First-principles data

When hexagonal SiC (P6₃mc) is calculated with r2SCAN with spin–orbit coupling, the spin-splitting energy ΔE (VB) is 0.00 meV and the CB spin splitting is 0.00 meV.